Calculated properties

According to r2SCAN+rVV10, the reaction O(surface) + 2 HCl(g) → 2 Cl(surface) + H2O(g) on anatase TiO₂(101) following replacement of oxygen by chlorine on the bare surface, 3.4 O/nm² removed and 2 Cl added per O (periodic surface cell, 1.16 nm² in area) (remark: not checked against measurements) has a mean reaction energy (from zero up to this coverage) of -0.93 eV and a mean reaction energy (from 2.6 per nm² up to this coverage) of -0.56 eV.

At the CCSD(T)//PBE0-D3(BJ) level, the gas-phase reaction AuCl → Au + Cl (remark: not checked against measurements) shows a bond dissociation enthalpy at 298 K of 280.7 kJ/mol.

At the r2SCAN on r2SCAN+rVV10 geometries level, intact adsorbed AlHMe2 on (101)-oriented α-cristobalite SiO₂ with a single-silanol surface concentration of 4.9 × 10¹⁴ cm⁻² (surface concentration Γ = 0.61 nm⁻²) shows a shift of the vacuum level by the adsorbate (relative to the adsorbate-free surface) of 0.14 eV.

According to r2SCAN+rVV10, HF adsorbed on hydroxylated bixbyite Y2O3(111), with 3.1 bridging OH per nm² (coverage 0.52 per nm², intact) (remark: not checked against measurements; at best metastable, as a reacted form is lower in r2SCAN+rVV10; a bond of the surface opens) has an adsorption energy (negative if bound) of -0.59 eV.